Computed values

Formula, System, Method, Remark, Result
P21 Te2O5(10-1) on Pn-3m SiC2N4(111), -, r2SCAN+rVV10, -, work of separation 0.81 J/m²; shortest distance across 1.65 Å; interface dipole 0.00 eV
P3121 GaAsO4(01-12) on P21/m TiS3(001), -, r2SCAN+rVV10 with HSE06 band edges, -, valence offset (film less substrate) -2.37 eV; conduction offset (film less substrate) 1.86 eV
AuZn/AlGaN2(0001), -, DFT-r2SCAN, -, interface energy 0.96 J/m²
N in place of Si at the interface of NiSi2(110) on Si(110), 1.59×10¹⁴ per cm², DFT-HSE06, another sort of site lies lower; a lone dopant may differ; an idealized interface; the same calculation in r2SCAN failed its lab check, electron barrier 0.65 eV; hole barrier 0.50 eV
TiIr3 on 3C-SiC(001), -, r2SCAN with HSE06 band edges, this method failed its lab check, electron barrier 0.71 eV; hole barrier 1.51 eV
Ba(110) on ZrSi(111) (FeB structure), -, r2SCAN+rVV10, -, work of separation 1.49 J/m²; work of adhesion (at most twice the metal's surface energy) 0.80 J/m²; contact angle 0 degrees; spacing 2.02 Å
4H-SiC/a-Hf0.6La0.4O1.54N0.17 interface, -, r2SCAN with hybrid band edges, a learned potential made the glass; this method failed a lab check: barrier for electrons, electron barrier 0.445 eV
"Ca5Si3/Si(111), with Te segregated at the interface", -, DFT-r2SCAN, -, interface energy -0.33 J/m²